{"compound": "AcScTeO6", "space_group": "P312", "system": "+1% uniaxial strain along [0001]", "method": "HSE06", "atomic volume [Å³/atom]": 14.7}